compound & symmetry & system & functional & remark & result \\
\hline
zinc-blende GaAs & F-43m & Si on Ga's site next to a vacancy of Ga, charge -1, spin 1/2, about C1 symmetry, nucleus: Ga with 4 As at 2.46 to 2.49 Å, 5.87 Å from the atom with the most spin & hybrid DFT (HSE06) & - & net spin on the atom (in its Voronoi cell) 0.026 electrons; net s spin on the atom (in its PAW sphere) 0.003 electrons; net p spin on the atom (in its PAW sphere) 0.018 electrons; net d spin on the atom (in its PAW sphere) 0.003 electrons \\
KTaO$_{3}$ perovskite & - & (111) film at 0% biaxial strain, space group Pm-3m, pseudocubic axes a ≤ b ≤ c, single domain at 0 K and fixed strain & r2SCAN+rVV10 with PBEsol's Born charges and ε∞ & this method missed its lab check; the soft mode is very sensitive to the pseudopotentials & mean static permittivity 222; static permittivity normal to the film 221; static permittivity along a 222; static permittivity along b 222; static permittivity along c 222 \\
a-HfO$_{2}$ (6.7 OH/nm²) & - & band of the O-H stretch of hydrogen-bonded OH bonded to two Hf (the higher in wavenumber of 2 such; one mode per cell) at the reacting site after the step O-HfCl3* + H2O → O-HfCl2(OH)* + HCl (earlier: HfCl4 binds at O-H and loses Cl as HCl), cell area 1.2 nm² & DFT (PBEsol) & not checked against measurements; one small patch, and a learned potential made the glass; the product may have lower forms; rough, from few k-points & infrared intensity (per cell, summed over both in-plane directions) 1400 km/mol \\
indium zinc oxide (amorphous, 5 In per 1 Zn) & - & O atom (bonded to 3 In and 1 Zn at 1.98 to 2.32 Å), defect-free, melt-quenched sample 5 & r2SCAN with semicore states & such values missed their lab check; a learned potential made the glass & quadrupole coupling C_Q of ¹⁷O 1.85 MHz \\
N$_{2}$O on p(2×1)-O/W(110), 0.5 ML O in threefold hollows & - & molecular adsorption, coverage 0.88 nm⁻² & r2SCAN+rVV10 & not checked against measurements; at best metastable, as a reacted form is lower in r2SCAN+rVV10 & adsorption energy (negative if bound) -1.33 eV \\
beta-Ga2O3 & C2/m & vacancy of O next to a vacancy of O, charge +1, spin 1/2, on the O site with 3 Ga at a mean 1.91 Å and the O site with 3 Ga at a mean 1.87 Å, about C1 symmetry, nucleus: Ga with 5 O at 1.90 to 2.03 Å, 3.42 Å from the atom with the most spin & hybrid DFT (HSE06) & this charge is never the stable one & quadrupole coupling eQVzz/h of ⁶⁹Ga 26.4 MHz; field-gradient asymmetry η 0.38; net spin on the atom (in its Voronoi cell) 0.033 electrons; net s spin on the atom (in its PAW sphere) 0.003 electrons; net p spin on the atom (in its PAW sphere) 0.005 electrons; net d spin on the atom (in its PAW sphere) 0.003 electrons \\
clean Al(111) & - & adsorbed product of the step AlMe2(OiPr) → AlMe(OiPr)* + Me*, adsorption density 0.91 nm⁻² & r2SCAN on r2SCAN+rVV10 geometries & the product may have lower forms & work function with the adsorbate 3.59 eV \\
AlN & P63mc & ordered alloy with B on 1 of 4 Al sites, wurtzite structure, neutral Al3BN4 cell of symmetry Cm, B fills whole (0001) planes, in tension along [0001], other stresses relaxed & HSE06 on r2SCAN geometries & not checked against measurements; the cell distorts with no load, and only one orientation of that was followed; B has broken a bond, so the cell is no longer wurtzite; earlier instabilities weren't tested & ideal tensile strength (estimated at r2SCAN's peak strain) 55.3 GPa \\
free-standing (101)-oriented anatase TiO$_{2}$ film (I41/amd, 6 cation layers thick) & - & unpassivated slab, 2×1 in-plane supercell, 1 Hf in place of Ti per 39 Å², dopants in the outermost cation plane & one-shot HSE06 on r2SCAN+rVV10 orbitals and geometries & not checked against measurements & solution energy (taking up monoclinic HfO2 and giving off rutile TiO2) 0.380 eV per Hf \\
amorphous HfSiO4 & - & reaction Si-O + HCl → Si-Cl + H-O of one molecule with one Si-O bond, at one 1.62 Å bond picked as typical, with the attacked Si bonded to 4 O, and the leaving O to 2 Si at an angle of 138° to the bond & r2SCAN+rVV10 & a learned potential made the glass; other bonds change too & zero-point correction to the energy of the molecule beside the bond before it reacts (relative to the free gas and the empty glass) 0.08 eV \\
lone Co adatom on Cu(100) with Co substituting for one in four surface-layer atoms & - & - & DFT (PBEsol) & the same calculation in r2SCAN+rVV10 missed its lab check on metal adatoms; a lower site may have been missed; the added element's arrangement is assumed & adsorption energy from the free atom (negative if bound) -4.362 eV \\
Ru(0001) with 1 ML of H in fcc sites & - & Al atom (in a molecule with no bond to the surface; bonded to 3 C) of intact adsorbed AlEt3, adsorption density 0.99 nm⁻² & r2SCAN+rVV10 & - & bond length Al-C 1.97 Å; height above the adsorbate-free surface's top heavy atom 3.6 Å \\
interstitial-type C defect near the boundary of non-crystalline HfO$_{2}$ on non-crystalline InGaZn$_{4}$O$_{7}$ & - & 6.0 Å into the amorphous InGaZn4O7 from interface 2, bonded to 3 O at charge +4, Fermi level at the VBM of amorphous InGaZn4O7, against graphite & DFT (r2SCAN) & one site in one model; includes a wider rearrangement of the stack; not converged with the cell's size; not checked against measurements & formation energy (charge +4) -5.18 eV \\
MoN & Pnma & V_N–B complex, vacancy creation plus B insertion beside 6 Mo, B$_{2}$H$_{6}$ dissociating to supply B and give off H$_{2}$, removed N at the pure element's chemical potential & DFT (r2SCAN) & not checked against measurements; the defect's cell may have distorted, which slightly raises its energy & solution energy (without zero-point energy) 1.32 eV; solution energy (with zero-point energy) 1.00 eV \\
Mo at the Σ3(111)[1$\bar{1}$0] coherent twin boundary in fcc Rh & - & occupying Rh lattice sites, 1.33 solutes per nm² & r2SCAN + Landauer transport & this method missed its lab check on pure metals' clean boundaries; may not be converged & specific resistance added to the clean boundary's 0.0568 fΩ m²; specific resistance 0.130 fΩ m²; mean electron reflection probability 22.4 %; Landauer conductance per area 1.716 ×10¹⁵ S/m² \\
2H-WSe$_{2}$ & - & pair made of a tantalum-for-tungsten substitution and the hydrogen interstitial (Ta$_\text{W}$–H$_\text{i}$), 2H polytype, at the measured lattice, charge 0, C2v symmetry, local vibrational mode: the 2nd highest of 3 & RPBE & - & harmonic wavenumber 1354 cm-1 \\
4H-SiC & - & pair made of an aluminum-for-silicon substitution and a beryllium-for-silicon substitution (AlSi–BeSi), 4H polytype, charge 0, spin 1/2, on the hexagonal site of Si and the quasi-cubic site of Si, about Cs symmetry, nucleus: Si with 4 C at 1.87 to 1.90 Å, 1.87 Å from the atom with the most spin, mean of 2 alike, the lower in isotropic coupling's size of 2 such & PBEsol on HSE06 geometries & the ground state is unsure; a mean over unlike nuclei or directions; may be spin-contaminated & net spin on the atom (in its Voronoi cell) 0.009 electrons \\
gallium zinc oxide (amorphous, 1 Ga per 1 Zn) & - & O atom (bonded to 2 Ga and 1 Zn; 3.22 Å from the defect) at an O vacancy (charge 0; the missing O was bonded to 2 Ga and 2 Zn; nearest metals Ga at 1.2 Å, Ga at 1.6 Å, Zn at 2.4 Å, Zn at 2.4 Å and Zn at 3.4 Å) & LAK on r2SCAN geometries & such values missed their lab check; a learned potential made the glass & quadrupole coupling C_Q of ¹⁷O 5.07 MHz \\
InGaZnO$_{4}$ (amorphous) & - & Zn atom (with a share of the trapped electrons; neighbours O at 1.99, 2.00 and 2.02 Å; nearest metal Ga at 2.44 Å; 1.86 Å from the defect) at an O vacancy with one H 3.4 Å away (charge -1; as H on metal; the missing O was bonded to 3 In and 1 Ga; the metals nearest to the vacant site are Ga at 1.5 Å, Zn at 1.9 Å, Ga at 2.2 Å, Zn at 3.2 Å and Ga at 3.3 Å) & LAK on r2SCAN geometries & such values missed their lab check; a learned potential made the glass; metals trap two of the electrons, and in HSE06 such forms are almost never as stable as charge +1 & quadrupole coupling C_Q of ⁶⁷Zn -19.1 MHz; field-gradient asymmetry η 0.46 \\
C & Fd-3m & O on C's site next to O on C's site, charge +1, spin 1/2, about Cs symmetry, nucleus: C with 4 C at 1.49 to 1.55 Å, 1.49 Å from the atom with the most spin & r2SCAN on HSE06 geometries & - & net spin on the atom (in its Voronoi cell) -0.010 electrons \\
Ge-Ge bond cleavage by F⁻ in the germanium cluster model GeH$_{2}$(GeH$_{3}$)-GeH$_{3}$ in water & - & with 2 extra water molecules treated explicitly, 1 mol L⁻¹ etchant, direct pathway involving no adduct & PBE0-D3(BJ)/SMD//B3LYP-D4 & this method missed its lab check; no saddle was found, so a constrained structure stands in for it & Gibbs energy of the second transition state relative to the separated reactants (Ge-O forms, 25 °C) 135.2 kJ/mol \\
N_i near the SiO$_{2}$/Si$_{3}$N$_{4}$ interface & - & on the amorphous SiO$_{2}$ side of interface 2 at 1.1 Å, 1 N + 1 Si neighbours in the +1 state and 3 Si in the -3 state & HISS & one site in one model; includes a wider rearrangement of the stack; the defect moves or rebonds away from this site; not converged with the cell's size; the same calculation in HSE06 missed its lab check & effective correlation energy U (charge -1) 3.05 eV \\
amorphous In-Ga oxide (In:Ga = 2:1) & - & O atom (bonded to 3 Ga; 3.50 Å from the defect) at interstitial H (charge +1; as a hydroxyl; nearest metals In at 2.4 Å, In at 2.4 Å, In at 3.0 Å, Ga at 3.1 Å and Ga at 3.1 Å) & DFT (r2SCAN) & not checked against measurements; a learned potential made the glass; without the cell's charged background, about 0.2 eV higher per unit of positive charge; with the core hole its sign may differ & initial-state O 1s binding-energy shift (relative to its element's mean in the defect-free film) 0.78 eV; initial-state O 1s binding-energy shift (relative to the same atom without the defect) -0.12 eV \\
NiCp(NO) adsorbed on Ni-terminated δ-Ni2Si(100) (axes b < a < c) precovered with 4.8 I per nm² & - & surface cell area 1.05 nm² & rev-vdW-DF2 & this method missed its lab check on clean surfaces; an adsorbate's ring lies on the surface, and has nearly left its metal; it binds differently on the clean surface & change in adsorption energy from the clean surface (positive if weaker) 1.51 eV \\
Ge–H bond of Ge(SiH$_{3}$)$_{3}$–H, a SiGe cluster model, cleaved by acid hydrolysis with H$_{3}$O⁺ in water & - & with 3 extra water molecules treated explicitly, 1 mol L⁻¹ etchant, direct pathway involving no adduct & ωB97M-V/SMD//B3LYP-D4 & this method missed its lab check; ωB97M-V's barriers for Ge and SiGe are far above those from measured etch rates & Gibbs energy barrier at 25 °C (largest rise from the reactants or any minimum reached first) 151.1 kJ/mol; log10 of the Eyring rate per bond in s⁻¹ (25 °C, 1 mol/L of etchant) -13.7; log10 of the second-order Eyring rate constant per bond in L mol⁻¹ s⁻¹ (25 °C, dilute limit) -13.7 \\
gallium zinc oxide (amorphous, 1 Ga per 2 Zn) & - & O atom (bonded to 1 Ga and 3 Zn; 3.19 Å from the defect) at interstitial H (charge -1; as H on metal; nearest metals Zn at 1.6 Å, Zn at 1.7 Å, Zn at 2.9 Å, Zn at 3.1 Å and Ga at 3.2 Å) & DFT (r2SCAN) & not checked against measurements; a learned potential made the glass; usually not the lowest form at this charge; without the cell's charged background, about 0.2 eV higher per unit of positive charge; with the core hole its sign may differ & initial-state O 1s binding-energy shift (relative to its element's mean in the defect-free film) -0.19 eV; initial-state O 1s binding-energy shift (relative to the same atom without the defect) -0.17 eV \\
indium gallium oxide (amorphous, 3 In per 1 Ga) & - & In atom (neighbours O at 2.07, 2.12, 2.25, 2.25 and 2.35 Å; nearest metal Ga at 3.24 Å; 3.9 Å from the defect) at an O vacancy (charge +2; the missing O was bonded to 2 In and 1 Ga; nearest metals Ga at 2.0 Å, In at 2.5 Å, In at 3.0 Å, In at 3.2 Å and Ga at 3.4 Å) & DFT (r2SCAN) & not checked against measurements; a learned potential made the glass; includes a lasting rearrangement of the glass; without the cell's charged background, about 0.2 eV higher per unit of positive charge; with the core hole its sign may differ & initial-state In 1s binding-energy shift (relative to its element's mean in the defect-free film) 0.61 eV; initial-state In 1s binding-energy shift (relative to the same atom without the defect) 0.43 eV \\
clean monoclinic ZrO$_{2}$(001) & - & ordered monolayer of the sulfonic acid C18H38O3S (R-SO3H → RSO3* + H*, R = octadecyl, H* on a surface anion), coverage 3.73 molecules nm⁻², 1 per surface cell & BEEF-vdW on rev-vdW-DF2 geometries & not checked against measurements; the surface may rebuild to a lower form & reaction energy per molecule (from the uncoated surface and the gas, negative if favourable) -3.22 eV \\
gas-phase conversion of GeH$_{2}$(OCH$_{3}$)$_{2}$ to GeH(OCH$_{3}$)$_{3}$ via protonolysis by CH$_{3}$OH with release of H$_{2}$ & - & - & ωB97X-D3(BJ) & - & reaction entropy at 298 K and 1 bar -38.4 J/(mol K); zero-point contribution to the reaction enthalpy -17.8 kJ/mol \\
Si dangling bond backed by two C and one O near the interface of SiO$_{2}$ on the (001) face of 3C-SiC & - & 0.8 Å into the 3C-SiC from interface 1, total charge 0, reaction: Si• + H2O → Si-OH + H & LC-ωPBE & one path at one site in one model; the bonds that change differ from those named; not checked against measurements & energy of the initial state relative to the neutral dangling bond alone and H2O in the gas -0.10 eV \\
cleavage of the B–N bond between B(NH$_{2}$)(OH) and NHB(NH$_{2}$)$_{2}$ by HF (aq), cluster model of BN & - & 3 additional explicit water molecules, 1 M etchant, associative mechanism & ωB97M-V/C-PCM//B3LYP-D4 & this method missed its lab check & Gibbs energy of the reactant complex relative to the separated reactants (25 °C) 18.8 kJ/mol; Gibbs energy of the first transition state relative to the separated reactants (B-F forms, 25 °C) 47.9 kJ/mol; Gibbs energy of the first intermediate relative to the separated reactants (adduct, 25 °C) -11.2 kJ/mol; Gibbs energy of the second intermediate relative to the separated reactants (adduct, 25 °C) 20.2 kJ/mol; Gibbs energy of the third intermediate relative to the separated reactants (adduct, 25 °C) 6.2 kJ/mol; Gibbs energy of the fourth transition state relative to the separated reactants (B-N breaks, 25 °C) 29.9 kJ/mol \\
α-Al$_{2}$O$_{3}$ & R$\bar{3}$c & pair made of a magnesium-for-aluminum substitution and a zinc-for-aluminum substitution (MgAl–ZnAl), charge +1, spin 3/2, about C1 symmetry, nucleus: Mg with 6 O at 1.93 to 2.33 Å, part of the defect, 2.33 Å from the atom with the most spin & r2SCAN on HSE06 geometries & the isotropic part lacks core polarization & isotropic ²⁵Mg hyperfine coupling a 0.95 MHz; axial ²⁵Mg hyperfine coupling b (A∥ = a + 2b) -0.21 MHz \\